Calculated properties

- slab model of the orthorhombic Pca21 ZrO<sub>2</sub> (100) surface (free-standing, 6 cation layers), polar axis: c, supercell: 1×2 (51 Å²), surfaces: bare, defects per supercell: 1 Sr_Zr + 1 V_O, dopant position: outermost cation layer: r²SCAN on r²SCAN+rVV10 geometries (remark: not checked against measurements) dopant formation energy with rock-salt SrO as source and monoclinic ZrO<sub>2</sub> as sink -0.561 eV per Sr, ΔE<sub>vac</sub>(doped) − ΔE<sub>vac</sub>(undoped) with ΔE<sub>vac</sub> taken as dopant-side face minus far face -1.21 eV